Calculated properties

orthorhombic CsRbTlBi (Imm2) | r2SCAN+rVV10 | imaginary part of the dielectric constant due to interband transitions at 3 eV 9.2 | imaginary part of the dielectric constant due to interband transitions at 5 eV 3.2